Computed values

When the 1/2⟨110⟩ 60° dislocation in Ag (Fm-3m) (Burgers vector 1/2⟨110⟩, line along ⟨110⟩, glide plane (111), dipole array with cores 25 Å apart) is calculated with GGA-PBEsol (remark: not checked against measurements), the minimum relative change in atomic Voronoi volume at the dislocation core, relative to bulk is -2.2 %, the max. ΔV/V_bulk of the atomic Voronoi cells at the core is 5.8 % and the dislocation core width of the edge component, 25–75% disregistry is 12.4 Å.

We ran RPBE on the prismatic ⟨a⟩ edge dislocation in Co (P63/mmc) (Burgers vector 1/3⟨11-20⟩, line along [0001], glide plane (1-100), dipole array with cores 20 Å apart) (remark: not checked against measurements) and found that its minimum relative change in atomic Voronoi volume at the dislocation core, relative to bulk is -3.8 %, its max. ΔV/V_bulk of the atomic Voronoi cells at the core is 18.6 % and its dislocation core width of the edge component, 25–75% disregistry is 6.6 Å.

When the Frank partial bounding an extrinsic stacking fault in InAs (No. 216) (Burgers vector 1/3⟨111⟩, line along ⟨110⟩, fault plane (111), lowest core structure found, dipole array with cores 22 Å apart) is calculated with r2SCAN meta-GGA (remark: not checked against measurements), the (ΔV/V_bulk)_min of the atomic Voronoi cells at the In core is -9.2 % and the max. ΔV/V_bulk of the atomic Voronoi cells at the In core is 9.6 %.

We ran GGA-PBEsol on the 90° (edge) 1/2⟨110⟩ dislocation in Pd (No. 225) (Burgers vector 1/2⟨110⟩, line along ⟨112⟩, glide plane (111), dipole array with cores 24 Å apart) (remark: not checked against measurements) and found that its minimum relative change in atomic Voronoi volume at the dislocation core, relative to bulk is -2.2 %, its max. ΔV/V_bulk of the atomic Voronoi cells at the core is 6.5 % and its dislocation core width of the edge component, 25–75% disregistry is 10.0 Å.